Compound & Case & Method & Elastic strain energy [meV/atom] & σ (uniaxial, tension positive) [GPa] \\
\hline
rutile titanium(IV) oxide & +2% [001] uniaxial strain, lateral dimensions fixed & MACE-MPA-0 (machine-learned potential) & 5.684 & 8.424 \\